[r2SCAN+U shifted to the HSE06 gap] sodium cerium iodide (Na₃CeI₆) in C2: refractive index at long wavelengths = 1.76, electronic permittivity = 3.11, refractive index at 589 nm = 1.80, birefringence at long wavelengths = 0.011, birefringence at 589 nm = 0.012, Abbe number = 34
[r2SCAN shifted to the HSE06 gap] rubidium plutonium oxide (Rb₄PuO₅) in I4/m: refractive index at long wavelengths = 1.75, electronic permittivity = 3.06, refractive index at 589 nm = 1.81, birefringence at long wavelengths = 0.012, birefringence at 589 nm = 0.046, Abbe number = 10
[r2SCAN shifted to the HSE06 gap] potassium fluoride (KF₅) in P1̄: refractive index at long wavelengths = 1.69, electronic permittivity = 2.93, refractive index at 589 nm = 1.76, birefringence at long wavelengths = 0.730, birefringence at 589 nm = 0.862, Abbe number = 12
[r2SCAN shifted to the HSE06 gap] Sr₅TaN₄F₂ in Amm2: refractive index at long wavelengths = 2.36, electronic permittivity = 5.57, refractive index at 589 nm = 1.98, birefringence at long wavelengths = 0.184, birefringence at 589 nm = 0.669, onset of direct absorption at 1 per μm = 1.35 eV
[r2SCAN+U shifted to the HSE06 gap] CaCoO(AsO₄) in P2₁2₁2₁: refractive index at long wavelengths = 1.96, electronic permittivity = 3.86, refractive index at 589 nm = 2.05, birefringence at long wavelengths = 0.293, birefringence at 589 nm = 0.415, Abbe number = 11
[r2SCAN+rVV10 shifted to the HSE06 gap] Rb2CeScSe4 in P2/m: refractive index at long wavelengths = 2.14, electronic permittivity = 4.58, refractive index at 589 nm = 2.22, birefringence at long wavelengths = 0.116, birefringence at 589 nm = 0.146, onset of direct absorption at 1 per μm = 2.70 eV
[r2SCAN shifted to the HSE06 gap] rubidium indium rhodium oxide (Rb₃In₃RhO₈) in R3̄m: refractive index at long wavelengths = 1.99, electronic permittivity = 3.99, refractive index at 589 nm = 2.03, birefringence at long wavelengths = 0.187, birefringence at 589 nm = 0.271, onset of direct absorption at 1 per μm = 2.01 eV
[r2SCAN+rVV10 shifted to the HSE06 gap] Ag3Br2Cl3 in Cm: refractive index at long wavelengths = 4.82, refractive index at 589 nm = 1.07
[r2SCAN+U shifted to the HSE06 gap] cerium cobalt fluoride (CeCoF₆) in R3̄m: refractive index at long wavelengths = 1.61, electronic permittivity = 2.59, refractive index at 589 nm = 1.86, onset of direct absorption at 1 per μm = 2.24 eV, computed onset above band gap = 0.17 eV, onset of direct absorption at 10 per μm = 2.28 eV
[r2SCAN+U shifted to the HSE06 gap] Ag₃CoCl₂F₆ in P1̄: refractive index at long wavelengths = 2.48, electronic permittivity = 6.30, refractive index at 589 nm = 1.50, direct absorption at 589 nm = 12 per μm
[r2SCAN shifted to the HSE06 gap] KNa(O2)2 in P2/c: refractive index at long wavelengths = 1.55, electronic permittivity = 2.40, refractive index at 589 nm = 1.66, birefringence at long wavelengths = 0.167, birefringence at 589 nm = 0.232, onset of direct absorption at 1 per μm = 2.54 eV
[r2SCAN+rVV10 shifted to the HSE06 gap] silver uranium sulfide (Ag₂U₃S₈) in C2/m: refractive index at long wavelengths = 3.77, electronic permittivity = 15.6, refractive index at 589 nm = 3.21, birefringence at long wavelengths = 2.607, birefringence at 589 nm = 0.410, onset of direct absorption at 1 per μm = 0.42 eV
[r2SCAN+U shifted to the HSE06 gap] barium cerium oxide (Ba₂Ce₂O₅) in C2/m: refractive index at long wavelengths = 1.95, electronic permittivity = 3.82, refractive index at 589 nm = 2.03, birefringence at long wavelengths = 0.027, birefringence at 589 nm = 0.076, onset of direct absorption at 1 per μm = 2.27 eV